Computed values

PBEsol on r²SCAN geometries run on amorphous Al2O3 sandwiched between two Ru(0001) electrodes, model's 24 Al atoms bonded to four O in the amorphous Al2O3 in a stack (remark: atoms' shifts narrowly missed their lab check; one small model of the interface; the stack has a lower, rebuilt form; the shift's zero is unsure by a few tenths of an eV; the frozen core made Al's shifts 12% off in test molecules) finished: mean initial-state Al 2p binding-energy shift (relative to the mean line 3 to 5.5 Å from the metal in the amorphous Al2O3) = 0.07 eV, lowest initial-state Al 2p binding-energy shift (relative to the mean line 3 to 5.5 Å from the metal in the amorphous Al2O3) = -0.82 eV, highest initial-state Al 2p binding-energy shift (relative to the mean line 3 to 5.5 Å from the metal in the amorphous Al2O3) = 0.87 eV
PBEsol on HSE06 geometries run on amorphous Al2O3 layer on a bixbyite-structured In2O3(001) substrate, model's 22 Al atoms bonded to four O in the amorphous Al2O3 in a stack (remark: atoms' shifts narrowly missed their lab check; one small model of the interface; the frozen core made Al's shifts 12% off in test molecules) finished: mean initial-state Al 2p binding-energy shift (relative to the mean line inside the amorphous Al2O3) = -0.14 eV, lowest initial-state Al 2p binding-energy shift (relative to the mean line inside the amorphous Al2O3) = -1.00 eV, highest initial-state Al 2p binding-energy shift (relative to the mean line inside the amorphous Al2O3) = 0.39 eV
PBEsol on HSE06 geometries run on Al2O3/Ga-terminated GaAs(001), model's 7 Al atoms bonded to six O in the amorphous Al2O3 in a stack (remark: atoms' shifts narrowly missed their lab check; one small model of the interface; the frozen core made Al's shifts 12% off in test molecules) finished: mean initial-state Al 2p binding-energy shift (relative to the mean line inside the amorphous Al2O3) = -0.05 eV, lowest initial-state Al 2p binding-energy shift (relative to the mean line inside the amorphous Al2O3) = -0.67 eV, highest initial-state Al 2p binding-energy shift (relative to the mean line inside the amorphous Al2O3) = 0.50 eV
PBEsol on HSE06 geometries run on Al2O3/In-terminated InP(001), model's 2 Al atoms bonded to six O in the amorphous Al2O3 in a stack (remark: atoms' shifts narrowly missed their lab check; one small model of the interface; the frozen core made Al's shifts 12% off in test molecules) finished: mean initial-state Al 2p binding-energy shift (relative to the mean line inside the amorphous Al2O3) = 0.18 eV, lowest initial-state Al 2p binding-energy shift (relative to the mean line inside the amorphous Al2O3) = 0.14 eV, highest initial-state Al 2p binding-energy shift (relative to the mean line inside the amorphous Al2O3) = 0.21 eV